{"formula": "intermetallic MnNiSn", "sg": "P6_3/mmc", "xc": "r2SCAN meta-GGA", "remark": "without LO-TO splitting", "maximum zone-center phonon frequency (no LO-TO splitting) [1/cm]": 247}
{"formula": "GaBPAs", "sg": "R3m", "case": "(0001) in-plane biaxial strain of +2.4%, no out-of-plane cell relaxation", "xc": "DFT (PBEsol)", "remark": "without LO-TO splitting", "maximum zone-center phonon frequency (no LO-TO splitting) [1/cm]": 699}
{"formula": "MgHf2C", "sg": "R3m", "xc": "DFT (PBEsol)", "remark": "without LO-TO splitting", "maximum zone-center phonon frequency (no LO-TO splitting) [1/cm]": 611}
{"formula": "C6H22Br4N2Sn", "sg": "P-1", "case": "under 1 GPa pressure", "xc": "r2SCAN+D3(BJ)", "remark": "without LO-TO splitting", "maximum zone-center phonon frequency (no LO-TO splitting) [1/cm]": 3199}
{"formula": "HfW3N2", "sg": "P4mm", "xc": "PET-OMat-S (machine-learned potential)", "remark": "without LO-TO splitting", "maximum zone-center phonon frequency (no LO-TO splitting) [1/cm]": 625}
{"formula": "SnSiAs2", "sg": "I-42d", "xc": "vdW-DF-cx", "remark": "without LO-TO splitting", "maximum zone-center phonon frequency (no LO-TO splitting) [1/cm]": 388}
{"formula": "BaAuZn2Ge", "sg": "I4mm", "xc": "HSE06 hybrid DFT", "remark": "without LO-TO splitting", "maximum zone-center phonon frequency (no LO-TO splitting) [1/cm]": 181}
{"formula": "C6H14N4O4Se2", "sg": "P-1", "xc": "rVV10", "remark": "without LO-TO splitting", "maximum zone-center phonon frequency (no LO-TO splitting) [1/cm]": 3434}
{"formula": "CoSnCl6", "sg": "R-3", "xc": "DFT (PBEsol)", "remark": "without LO-TO splitting", "maximum zone-center phonon frequency (no LO-TO splitting) [1/cm]": 276}
{"formula": "iridium gallium boride (Ir2GaB)", "sg": "Cmcm", "xc": "PET-OMat-S (machine-learned potential)", "remark": "without LO-TO splitting", "maximum zone-center phonon frequency (no LO-TO splitting) [1/cm]": 628}
{"formula": "hafnium gallium nitride (Hf10Ga6N)", "sg": "P-31m", "xc": "DFT (PBEsol)", "remark": "without LO-TO splitting", "maximum zone-center phonon frequency (no LO-TO splitting) [1/cm]": 456}
{"formula": "CdHgSSe", "sg": "P3m1", "case": "-2.4% biaxial strain in the (0001) plane, other dimensions held", "xc": "PBEsol+D3(BJ)", "remark": "without LO-TO splitting", "maximum zone-center phonon frequency (no LO-TO splitting) [1/cm]": 295}